Calculated properties

crystal & symmetry & functional & bulk modulus B$_{0}$ [GPa] & experiment \\
\hline
SnPb$_{4}$Se$_{5}$ & I4/mmm & PET-MAD-S 1.6 (machine-learned potential) & 48 & - \\
TaNbN2 & P3m1 & MACE-MPA-0 (machine-learned potential) & 227 & - \\
Ga$_{2}$Ag$_{3}$Fe$_{3}$ & Pmmm & MACE-MPA-0 (machine-learned potential) & 103 & - \\
Bi$_{2}$Zn$_{3}$ & Pn$\bar{3}$m & PET-OMAD-S (machine-learned potential) & 43 & - \\
NbHf$_{3}$O$_{8}$ & Cmmm & MACE-MPA-0 (machine-learned potential) & 266 & - \\
BiSnAu$_{10}$ & C2 & MACE-MPA-0 (machine-learned potential) & 103 & - \\
Ga$_{3}$InN$_{3}$Sb & Pmm2 & GFN1-xTB (tight binding) & 94 & - \\
AlSb & F$\bar{4}$3m & optB88-vdW & 48 & bulk modulus 57 GPa (zincblende, EDXD) \\
Sc2V2PtCu & P4/mmm & PET-OMat-S (machine-learned potential) & 96 & - \\
RhCo$_{9}$ & Amm2 & PET-OMat-S (machine-learned potential) & 149 & - \\
MgKSb & P4/nmm & PBE & 23 & - \\
MoWSe$_{2}$Te$_{2}$ & P$\bar{6}$m2 & rev-vdW-DF2 & 46 & - \\